Computed values

[HISS] In₂AlN₃ [P3̄m1]: theoretical band gap = 3.06 eV
[GGA-PBEsol] wurtzite InN, Hf_In, substituted fraction x = 1/18: substitution energy = -3.48 eV
[r²SCAN] Sn₂Ge₃Se₄Te [Cm], (010) surface plane, thickness t = 6.1 Å: ionization potential = 5.01 eV
[HSE] La₂Hf₃O₉ [I23], vanadium on the hafnium site, substituted fraction x = 1/6: theoretical gap between filled and empty levels = 2.845 eV, net spin moment of the cell = 1 μB, largest spin moment on one atom = 0.965 μB
[GGA-PBEsol] ceria (CeO2) [Fm-3m], neutral Ce interstitial, 24-atom cell: net spin moment of the cell = 3.963 μB, largest spin moment on one atom = 0.836 μB
[rev-vdW-DF2] SrCu₄Sn₂ [I4/mcm], (101) surface plane, thickness t = 5.6 Å: work function = 3.86 eV
[r²SCAN] Nb8Au [I4/mmm], (110) surface, 20.5 Å film: density of states within about 0.2 eV of the Fermi level = 0.991 states/eV per atom
[MACE-MPA-0 (machine-learned potential)] Ga₄Al₄TeSe₇ [P3m1], neutral v_Ga (site 1 of 4), supercell size: 48 atoms, reference: pure elements (remark: doubtful: it includes the strain energy of another functional's geometry): defect formation energy = 1.19 eV